{"compound": "c-boron nitride", "system": "pair made of C substituting for B and Mg substituting for B (CB–MgB), charge +1, spin 1/2, about Cs symmetry, nucleus: B with 4 N at 1.52 to 1.57 Å, 1.52 Å from the atom with the most spin", "method": "DD-PBE0 on HSE06 geometries", "isotropic hyperfine parameter a for ¹¹B [MHz]": -17.4, "¹¹B anisotropic hyperfine constant b (A∥ = a + 2b) [MHz]": 1.42, "¹¹B nuclear quadrupole coupling eQV_zz/h [MHz]": 0.39, "N↑ − N↓ in the atom's Voronoi cell [electrons]": -0.005}